Calculated properties

DFT-PBEsol run on Mg2HfO4 in Imma finished: lowest optical phonon at the zone centre (negative if imaginary) = 77.28 cm⁻¹, mean lattice thermal conductivity at 300 K = 14.47 W/(m K), mean lattice thermal conductivity at 300 K with a single isotope of each element = 14.66 W/(m K)
DFT (r2SCAN) run on La2PdIrMg4 in Amm2, on the lattice of La2PdIrIn4 finished: lowest optical phonon at the zone centre (negative if imaginary) = 60.10 cm⁻¹
DFT-PBEsol run on Mg2RuAl in P63/mmc finished: lowest optical phonon at the zone centre (negative if imaginary) = 93.66 cm⁻¹
PET-MAD-S 1.6 (machine-learned potential) run on Ti2Ir in I4/mcm finished: lowest optical phonon at the zone centre (negative if imaginary) = 66.43 cm⁻¹
PET-OMat-S (machine-learned potential) run on CsKIn2O2 in Cm, +1.2% shear strain between [001] and [010] finished: lowest optical phonon at the zone centre (negative if imaginary) = 48.88 cm⁻¹
DFT (r2SCAN) run on CdInBiTe in R3m finished: lowest optical phonon at the zone centre (negative if imaginary) = 25.99 cm⁻¹, lattice thermal conductivity along the c axis at 300 K = 4.768 W/(m K)
DFT-PBEsol run on LuNa2GaS4 in I-4 finished: lowest optical phonon at the zone centre (negative if imaginary) = 81.52 cm⁻¹, mean electronic relative permittivity = 4.272, long-wavelength refractive index (mean over directions) = 2.067, birefringence (extraordinary less ordinary index) = 0.000
PET-MAD-S 1.6 (machine-learned potential) run on PtAg2Zn3 in P4/mmm finished: lowest optical phonon at the zone centre (negative if imaginary) = 53.29 cm⁻¹
hybrid DFT (HSE06) run on PtCuAl4 in R-3m finished: lowest optical phonon at the zone centre (negative if imaginary) = 95.33 cm⁻¹
DFT-PBEsol run on quaternary Heusler MnCoNiSn finished: lowest optical phonon at the zone centre (negative if imaginary) = 179.8 cm⁻¹
DFT (r2SCAN) run on CsBr2 in C2/m finished: lowest optical phonon at the zone centre (negative if imaginary) = 16.87 cm⁻¹
PET-MAD-S 1.6 (machine-learned potential) run on A15 V3Ga finished: lowest optical phonon at the zone centre (negative if imaginary) = 100.8 cm⁻¹
DFT (r2SCAN) run on Li5Ag in P-62m finished: lowest optical phonon at the zone centre (negative if imaginary) = 112.0 cm⁻¹
PET-MAD-S 1.6 (machine-learned potential) run on high-pressure clinoenstatite (MgSiO3) in C2/c, at 2 GPa finished: lowest optical phonon at the zone centre (negative if imaginary) = 170.3 cm⁻¹
PET-MAD-S 1.6 (machine-learned potential) run on HfMoCu in P4/nmm finished: lowest optical phonon at the zone centre (negative if imaginary) = 72.75 cm⁻¹
PET-OMat-S (machine-learned potential) run on Mg3Mn2HgS6 in P3m1 (remark: not the ground state) finished: lowest optical phonon at the zone centre (negative if imaginary) = 25.89 cm⁻¹